Simulation summary

the reaction CCCCC* → CCCC* + C* on Al/Ni-terminated NiAl(110) | r2SCAN+rVV10//rev-vdW-DF2 (remark: not checked against measurements) | ΔE<sub>rxn</sub> (species adsorbed separately): 0.33 eV
gas-phase reaction WCl5 → WCl4 + Cl | RPBE//PBE0-D3(BJ) (remark: spin-orbit coupling is treated only roughly) | enthalpy change for the reaction at 298 K: 257.1 kJ/mol
amorphous In-Zn-O with In:Zn = 1:2, In atom (bonded to 5 O at 2.05 to 2.59 Å), quenched, defect-free, sample ID 2 | r2SCAN with semicore states (remark: such values missed their lab check, which had only other elements; a learned potential made the glass) | indium-115 quadrupolar coupling C_Q: 290 MHz
(2×1)-reconstructed Ge(001) with one substitutional C opposite the first atom in the same dimer and H coverage outside the active site, reaction Cl* + H* → HCl(g) (recombinative desorption) at neighbouring atoms of two dimers in one row (Ge-Cl and Ge-H), A = 2.56 nm² per surface cell | rev-vdW-DF2//r2SCAN+rVV10 (remark: not checked against measurements) | reaction energy to the separated products: 1.95 eV
CH3CHO adsorbed on Al/Rh-terminated RhAl(110) | r2SCAN+rVV10//rev-vdW-DF2 (remark: the same calculation in rev-vdW-DF2 missed its lab check on binding energies) | ΔG of adsorption at 200 °C and a pressure of 10 Pa, harmonic adsorbate model: 0.17 eV | ΔG of adsorption at 300 °C and a pressure of 10 Pa, harmonic adsorbate model: 0.45 eV | ΔG of adsorption at 400 °C and a pressure of 10 Pa, harmonic adsorbate model: 0.72 eV
gaseous GeMe3(tBu) | PBE0-D3(BJ) | dipole moment μ: 0.05 D | HOMO energy level: -7.11 eV | calculated H-L gap: 6.83 eV | E<sub>ZPVE</sub>: 606.4 kJ/mol | molar entropy under standard conditions of pressure, 298 K: 461 J/(mol K) | harmonic ν̃ of the most intense IR band: 832 cm⁻¹
the reaction NH2* + O* → NH* + OH* on Rh(111) | RPBE//rev-vdW-DF2 (remark: not checked against measurements) | ΔE<sub>rxn</sub> (species adsorbed separately): 0.11 eV
Ru2Si (Pnma), interstitial Cl | LAK + defect scattering theory (remark: not checked against measurements; a host atom left its site as it relaxed) | Tr(Δρ<sub>0</sub>)/(3c) (c → 0): 55.3 μΩ cm per at.%
the reaction Al(N(CH3)2)Cl* → Al(N(CH3)2)* + Cl* on Al/Sc-terminated Al3Sc(111) | RPBE//rev-vdW-DF2 (remark: this method puts whole depositions too far uphill) | ΔE<sub>rxn</sub> (species adsorbed separately): 0.06 eV
baddeleyite-type HfO<sub>2</sub>, cobalt substituting for hafnium (CoHf), charge -2, spin 3/2, about C1 symmetry, nucleus: Hf with 7 O at 1.97 to 2.29 Å, 3.84 Å from the atom with the most spin | r2SCAN on HSE06 geometries (remark: hardly checked against measurements for such a metal; the isotropic part lacks core polarization) | isotropic component of the ¹⁷⁷Hf hyperfine tensor: 3.51 MHz | ¹⁷⁷Hf dipolar HFC A<sub>dip</sub> (A∥ = A<sub>iso</sub> + 2A_dip): 0.20 MHz
an O vacancy near the interface of Al2O3 on GaN(0001), 0.8 Å into the amorphous Al2O3 from interface 1, the Ga face, (0001), of GaN against Al2O3 | HISS (remark: one site in one model; a metastable level in HSE06; a lower structure may be missing; the same calculation in HSE06 missed its lab check) | E(+2/+1) − E<sub>V</sub>, with E<sub>V</sub> of GaN: 2.66 eV
amorphous Al2O3 with 7.2 OH per nm², reaction O-H* + MoO2Cl2 → O-MoO2Cl* + HCl at a full inhibitor layer of butylamine (bound by BuNH2 + OH* → C4H10N* + H2O; 3.6 per nm²), less one molecule per cell,, 1.11 nm² cell | r2SCAN+rVV10 (remark: not checked against measurements; one patch of a glass that a learned potential made; the separated products may be too high; the slab has a lower form) | reaction energy between isolated reactants and isolated products: -0.48 eV